Computed values

With rev-vdW-DF2, we obtain for the band of the Si-N stretch of NH2 bonded to Si (mixed with the motion of the slab's own bonds; one mode per cell) at the reacting site before the step Mo(CO)6 → Mo(CO)5* + CO on β-Si3N4(0001) (NH2: 6.0 nm⁻², NH: 6.0 nm⁻²) (1.5 nm² surface cell) a mean length of the bonds involved in the stretch of 1.741 Å.
With PBEsol, we obtain for the band of the antisymmetric N-C stretch of CH3 bonded to N (mixed with the rock of CH3 bonded to N; skeletal bend at HfH bonded to five C, N and O; one mode per cell) at the reacting site after the step O-Hf(C5H5)(NMe2)2* → O-HfH(C5H5)(NMe2)* + MeN=CH2 (earlier: HfCp(NMe2)3 binds at O-H and loses NMe2 as HNMe2) on SiO2(101) (α-cristobalite, 4.9 single silanols/nm²) (1.6 nm² surface cell) (remark: the product may have lower forms) a mean length of the bonds involved in the stretch of 1.446 Å.
With PBEsol, we obtain for the band of the antisymmetric C-H stretch of CH3 bonded to C (6 modes per cell) at the reacting site after the step O-H* + Hf(NEtMe)4 → O-Hf(NEtMe)3* + HNEtMe on Ge(100)-(2×1), with one OH and one H on each dimer, and every OH on the same side of the row (1.3 nm² cell) (remark: the product may have lower forms) a mean length of the bonds involved in the stretch of 1.104 Å.
With r2SCAN+rVV10, we obtain for the band of the symmetric Ge-H stretch of GeH3 bonded to Si (one mode per cell) at the reacting site after the step Ge2H6(g) → GeH3* + GeH3* (at neighbouring atoms of two dimers in one row (bare Si and bare Ge)) on Si(001)-(2×1) slab with the remaining surface sites passivated by hydrogen (2.4 nm² surface cell) (remark: the product may have lower forms) a mean length of the bonds involved in the stretch of 1.529 Å and an axial component of the bond's Cartesian interatomic force constant of 15.7 eV/Å².